Relaxed structures from a DFT study of the aqueous equilibrium [Au(C2HO4)(H2O)3]²⁺ ⇌ [Au(C2O4)(H2O)2]⁺ + H2O + H⁺; ligand, in any protonation state: oxalate

They can include metastable forms and fragments. Learned potentials proposed many of the starting structures.

A dissolved species (1 Au, 2 C, 7 H and 7 O atoms, charge +2, singlet), relaxed in B3LYP-D4 in a continuum of water:
17
pbc="F F F"
Au -0.36 -0.766 0.777
O -0.549 1.201 0.833
C -0.121 2.146 0.021
O -0.174 3.307 0.36
C 0.364 1.79 -1.405
O -0.124 0.899 -2.079
O 1.299 2.606 -1.808
O 0.725 -0.637 2.481
O -0.196 -2.792 0.92
O -1.528 -0.866 -0.85
H 1.567 2.406 -2.729
H 1.54 -1.182 2.447
H 1.006 0.282 2.679
H 0.266 -3.176 0.145
H -1.07 -3.232 0.973
H -1.536 -1.763 -1.247
H -1.109 -0.224 -1.518

A dissolved species (1 Au, 2 C, 7 H and 7 O atoms, charge +2, singlet), relaxed in B3LYP-D4 in a continuum of water:
17
pbc="F F F"
Au -0.758 -0.304 0.974
O -0.236 -0.585 -1.817
C 0.762 0.072 -1.986
O 1.379 0.322 -3.112
C 1.459 0.735 -0.778
O 0.986 0.653 0.365
O 2.547 1.365 -1.037
O 0.301 -1.97 1.412
O -1.843 1.322 0.455
O -2.365 -1.185 1.607
H -2.799 1.164 0.607
H -2.456 -0.931 2.545
H -0.274 -2.64 1.837
H -1.603 2.11 0.987
H 1.03 -1.786 2.041
H 0.919 -0.106 -3.864
H 2.952 1.765 -0.235

A dissolved species (1 Au, 2 C, 5 H and 6 O atoms, charge +2, singlet), relaxed in B3LYP-D4 in a continuum of water:
14
pbc="F F F"
Au -0.481 0.072 0.557
O -0.455 -0.012 -1.449
C 0.718 -0.011 -1.904
O 0.912 -0.068 -3.155
C 1.891 0.06 -0.902
O 1.487 0.1 0.351
O 3.038 0.073 -1.257
O -2.52 0.076 0.613
O -0.442 0.207 2.571
H -2.891 -0.826 0.709
H -0.703 -0.637 3
H -2.875 0.603 1.359
H 1.866 -0.062 -3.399
H 0.454 0.426 2.907

A dissolved species (1 Au, 2 C, 7 H and 7 O atoms, charge +2, singlet), relaxed in B3LYP-D4 in a continuum of water:
17
pbc="F F F"
Au -0.277 -0.781 0.661
O -0.571 1.17 0.781
C -0.207 2.146 -0.025
O -0.271 3.296 0.346
C 0.207 1.833 -1.482
O -0.294 0.939 -2.144
O 1.095 2.684 -1.919
O 1.057 -0.602 2.172
O -0.066 -2.81 0.639
O -1.566 -0.906 -0.873
H 1.322 2.508 -2.856
H 0.912 0.214 2.697
H 1.019 -1.354 2.8
H -0.462 -3.233 1.429
H 0.876 -3.081 0.618
H -1.545 -1.792 -1.293
H -1.229 -0.231 -1.551

A dissolved species (1 Au, 2 C, 7 H and 7 O atoms, charge +2, singlet), relaxed in B3LYP-D4 in a continuum of water:
17
pbc="F F F"
Au -0.769 -0.314 0.97
O -0.251 -0.586 -1.822
C 0.748 0.07 -1.99
O 1.362 0.325 -3.116
C 1.447 0.727 -0.781
O 0.976 0.641 0.362
O 2.536 1.358 -1.038
O 0.289 -1.979 1.415
O -1.868 1.302 0.451
O -2.382 -1.183 1.604
H -2.76 1.262 0.857
H -2.44 -0.977 2.556
H -0.287 -2.651 1.837
H -1.456 2.139 0.752
H 1.013 -1.793 2.049
H 0.9 -0.097 -3.87
H 2.942 1.756 -0.237

A dissolved species with 12 outer waters (1 Au, 2 C, 31 H and 19 O atoms, charge +2, singlet), relaxed in B3LYP-D4 in a continuum of water:
53
pbc="F F F"
Au -1.033 -0.254 -0.451
O -2.777 0.69 -0.728
C -2.918 1.972 -0.925
O -4.017 2.49 -1.022
C -1.635 2.83 -1.075
O -0.586 2.332 -1.459
O -1.831 4.076 -0.775
O -1.044 0.392 1.443
O 0.664 -1.301 -0.231
O -1.186 -0.928 -2.33
H -0.976 4.646 -0.86
H -0.525 1.273 1.588
H -0.678 -0.298 2.126
H 0.532 -2.088 0.415
H 1.419 -0.702 0.125
H -0.799 -1.877 -2.409
H -0.668 -0.355 -3.019
O 2.548 0.219 0.607
H 2.368 1.135 0.265
H 3.406 -0.042 0.237
O 1.854 2.687 -0.228
H 1.107 2.699 -0.864
H 2.495 3.347 -0.533
O 0.176 2.581 1.924
H 0.874 2.733 1.243
H 0.65 2.485 2.765
O 0.218 -3.208 1.42
H 0.983 -3.763 1.639
H 0.054 -2.628 2.211
O -0.008 -2.282 -5.289
H 0.775 -2.668 -5.713
H -0.133 -2.798 -4.469
O 0.04 0.224 -4.226
H 0.152 -0.623 -4.731
H 0.936 0.518 -4.001
O -1.581 -4.287 -0.428
H -1.012 -3.986 0.315
H -1.669 -5.245 -0.314
O -0.291 -3.32 -2.572
H 0.646 -3.348 -2.32
H -0.77 -3.785 -1.829
O 2.335 -0.16 3.352
H 2.465 0.06 2.4
H 2.377 0.689 3.818
O -0.131 -1.227 3.171
H -0.649 -1.211 4.017
H 0.771 -0.849 3.36
O -1.654 -1.212 5.419
H -1.297 -1.748 6.146
H -1.768 -0.327 5.803
O 0.237 5.584 -0.88
H 0.605 5.677 -1.774
H 0.951 5.183 -0.357
